Computed values

Within HSE06 hybrid DFT, AcO3H3 (P63/m) is found to have a calculated band gap of 5.1 eV.